formula	space group	case	method	remark	result
HfN	Fm-3m, #225	F trapped at a vacancy of N, F at a site neighboring 6 Hf	r2SCAN	-	F Bader charge -0.94 e; F Bader volume 10.4 Å^3
amorphous SiO2 with 4.1 OH per nm²	-	F atom (in F2Si; bonded to Si; one of 2 alike) of reacted SiF2 (inserted into a surface Si-O bond), coverage 0.69 per nm²	r²SCAN on r²SCAN+rVV10 geometries	one small patch, and a learned potential made the glass; the surface is metastable, as it has a lower form; other products may be lower	initial-state Bader charge of F (no core hole) -0.83 e; Bader charge of F with the core hole (hole charge included) 0.00 e; Bader electrons gained by the adsorbate upon core-hole creation (overestimates the charge transfer) 0.54
bare monoclinic HfO2(-111)	-	F atom (bonded to Hf of the surface) of reacted MoF6 (split into F5Mo (on Hf and O) and F (on Hf)), coverage 0.76 per nm²	r²SCAN on r²SCAN+rVV10 geometries	other products may be lower	initial-state Bader charge of F (no core hole) -0.76 e; Bader charge of F with the core hole (hole charge included) -0.01 e; Bader electrons gained by the adsorbate upon core-hole creation (overestimates the charge transfer) 0.19
clean (110) surface of molybdenum	-	F atom (in CF; bonded to C) of reacted CF2 (split into CF (on Mo) and F (on Mo)), θ = 0.89 nm⁻²	r²SCAN on r²SCAN+rVV10 geometries	other products may be lower	initial-state Bader charge of F (no core hole) -0.66 e; Bader charge of F with the core hole (hole charge included) -0.01 e; Bader electrons gained by the adsorbate upon core-hole creation (overestimates the charge transfer) 0.79
amorphous Al2O3 surface at a coverage of 7.2 OH per nm²	-	F atom (in a molecule with no bond to the surface; bonded to S; F-S 1.55 Å; one of 2 alike) of intact adsorbed SF4, θ = 0.90 nm⁻²	r²SCAN on r²SCAN+rVV10 geometries	one small patch, and a learned potential made the glass; the surface is metastable, as it has a lower form; partly dissociated, with a bond stretched by over 18%; at best metastable, as a reacted form is lower	initial-state Bader charge of F (no core hole) -0.66 e
β-Si3N4 (0001) with surface densities of 6.0 nm⁻² for NH2 and 6.0 nm⁻² for NH	-	F atom (bonded to N of the surface) of reacted ClF3 (split into ClF2 (with no bond to the surface) and F (on N)), θ = 0.67 nm⁻²	r²SCAN on r²SCAN+rVV10 geometries	other products may be lower	initial-state Bader charge of F (no core hole) -0.36 e
(111)-oriented CoSi2 with a bare surface ending in the atomic planes Si, Co, Si	-	F atom (bonded to Si of the surface; one of 2 alike) of reacted F2 (split into 2 × F (on Si)), θ = 0.91 nm⁻²	r²SCAN on r²SCAN+rVV10 geometries	other products may be lower	initial-state Bader charge of F (no core hole) -0.85 e; Bader charge of F with the core hole (hole charge included) -0.08 e; Bader electrons gained by the adsorbate upon core-hole creation (overestimates the charge transfer) 0.25
NiSi	Pnma, #62	F trapped at a vacancy of Si, F at a site neighboring 3 Ni	r2SCAN	-	F Bader charge -0.74 e; F Bader volume 9.9 Å^3
rutile GeO2 (110) surface after fluorination (5.6 × 10¹⁴ terminal and 5.6 × 10¹⁴ bridging F atoms/cm²)	-	surface F atom (bonded to 2 Ge; 0.7 Å below the surface's top heavy atom; one of 6 alike)	r²SCAN on r²SCAN+rVV10 geometries	-	initial-state Bader charge of F (no core hole) -0.70 e; Bader charge of F with the core hole (hole charge included) -0.01 e
NbAl3	I4/mmm, #139	F trapped at a vacancy of Al, energetically preferred Al site, 1 Al and 2 Nb in the coordination shell of F	r2SCAN	-	F Bader charge -0.93 e; F Bader volume 10.6 Å^3
Ir(111), with a quarter layer of O in fcc hollows (2×2)	-	F atom (bonded to W; one of 4 alike) of intact adsorbed WF6, coverage 0.98 per nm²	r²SCAN on r²SCAN+rVV10 geometries	partly dissociated, with a bond stretched by over 18%; a bond of the surface opens	initial-state Bader charge of F (no core hole) -0.58 e; Bader charge of F with the core hole (hole charge included) 0.04 e; Bader electrons gained by the adsorbate upon core-hole creation (overestimates the charge transfer) 0.58; initial-state ΔBE(F 1s) range across like atoms (max − min) 0.31 eV
clean TiN(100)	-	F atom (in C4F5; bonded to C; one of 4 alike) of reacted hexafluorobutadiene (split into C4F5 (on Ti) and F (on Ti)), θ = 0.86 nm⁻²	r²SCAN on r²SCAN+rVV10 geometries	other products may be lower	initial-state Bader charge of F (no core hole) -0.66 e; initial-state ΔBE(F 1s) range across like atoms (max − min) 0.32 eV
rutile TiO2 (110) surface after fluorination (5.2 × 10¹⁴ terminal and 5.2 × 10¹⁴ bridging F atoms/cm²)	-	surface F atom (bonded to Ti; level with the surface's top heavy atom; one of 6 alike)	r²SCAN on r²SCAN+rVV10 geometries	one of several forms of this termination; the surface is metastable, as it has a lower form	initial-state Bader charge of F (no core hole) -0.57 e; Bader charge of F with the core hole (hole charge included) 0.05 e
pristine p(2×2)-reconstructed Si(100) with buckled dimers	-	F atom (in F3Si; bonded to Si; one of 3 alike) of reacted SiF4 (split into F3Si (on Si) and F (on Si)), θ = 0.85 nm⁻²	r²SCAN on r²SCAN+rVV10 geometries	other products may be lower	initial-state Bader charge of F (no core hole) -0.83 e; Bader charge of F with the core hole (hole charge included) -0.01 e; Bader electrons gained by the adsorbate upon core-hole creation (overestimates the charge transfer) 0.38; initial-state ΔBE(F 1s) range across like atoms (max − min) 0.12 eV
bare RuAl(110)	-	F atom (in F5Mo; bonded to Mo, and to Ru of the surface) of reacted MoF6 (split into F5Mo (on Al and Ru) and F (on Al and Ru)), coverage 1.00 per nm²	r²SCAN on r²SCAN+rVV10 geometries	other products may be lower	initial-state Bader charge of F (no core hole) -0.63 e; Bader charge of F with the core hole (hole charge included) -0.02 e; Bader electrons gained by the adsorbate upon core-hole creation (overestimates the charge transfer) 0.66
clean (111) surface of rhodium	-	F atom (bonded to 3 Rh of the surface) of the adsorbed product of the step MoF6 → MoF5* + F*, θ = 1.01 nm⁻²	r²SCAN on r²SCAN+rVV10 geometries	the product may have lower forms	initial-state Bader charge of F (no core hole) -0.62 e; Bader charge of F with the core hole (hole charge included) -0.04 e; Bader electrons gained by the adsorbate upon core-hole creation (overestimates the charge transfer) 0.47
(0001) surface of ruthenium with every fcc hollow occupied by one hydrogen atom	-	F atom (bonded to Ru of the surface; F-surface Ru 2.10 Å) of reacted ClF3 (split into ClF2 (on Ru) and F (on Ru)), θ = 0.99 nm⁻²	r²SCAN on r²SCAN+rVV10 geometries	other products may be lower	initial-state Bader charge of F (no core hole) -0.57 e; Bader charge of F with the core hole (hole charge included) -0.02 e; Bader electrons gained by the adsorbate upon core-hole creation (overestimates the charge transfer) 0.52
bare, unpassivated (-111) surface of the monoclinic polymorph of ZrO2	-	F atom (bonded to Zr of the surface) of reacted ClF3 (split into ClF (on O and Zr) and 2 × F (on Zr)), θ = 0.75 nm⁻²	r²SCAN on r²SCAN+rVV10 geometries	other products may be lower	initial-state Bader charge of F (no core hole) -0.72 e; Bader charge of F with the core hole (hole charge included) 0.02 e; Bader electrons gained by the adsorbate upon core-hole creation (overestimates the charge transfer) 0.30
amorphous InGaZnO4 surface at a coverage of 6.9 OH per nm²	-	F atom (bonded to Si; F-Si 1.66 Å) of intact adsorbed SiF4, θ = 0.86 nm⁻²	r²SCAN on r²SCAN+rVV10 geometries	one small patch, and a learned potential made the glass; the surface is metastable, as it has a lower form; a bond of the surface opens	initial-state Bader charge of F (no core hole) -0.85 e; Bader charge of F with the core hole (hole charge included) -0.04 e; Bader electrons gained by the adsorbate upon core-hole creation (overestimates the charge transfer) 0.14
Ni3Si	Pm-3m	F trapped at a vacancy of Ni, F next to 1 Si and 2 Ni	r2SCAN	-	F Bader charge -0.87 e; F Bader volume 8.8 Å^3
clean (111) surface of copper	-	F atom (bonded to Al) of intact adsorbed AlF3, θ = 1.14 nm⁻²	r²SCAN on r²SCAN+rVV10 geometries	-	initial-state Bader charge of F (no core hole) -0.85 e; Bader charge of F with the core hole (hole charge included) -0.04 e; Bader electrons gained by the adsorbate upon core-hole creation (overestimates the charge transfer) 0.47
bare AlN(10-10)	-	F atom (bonded to Si, and to Al of the surface; one of 2 alike) of intact adsorbed SiF4, coverage 1.08 per nm²	r²SCAN on r²SCAN+rVV10 geometries	at best metastable, as a reacted form is lower; less sure, as electrons probably drifted into a level that the hole pulls down	Bader charge of F with the core hole (hole charge included) -0.09 e; Bader electrons gained by the adsorbate upon core-hole creation (overestimates the charge transfer) 0.18
clean (0001) surface of cobalt	-	F atom (in F4S; bonded to S; F-S 1.55 Å; one of 2 alike) of reacted SF6 (split into F4S (on Co) and 2 × F (on Co)), θ = 1.19 nm⁻²	r²SCAN on r²SCAN+rVV10 geometries	other products may be lower; a charge-transfer final state, so the main line may lie higher	Bader charge of F with the core hole (hole charge included) 0.01 e; Bader electrons gained by the adsorbate upon core-hole creation (overestimates the charge transfer) 0.90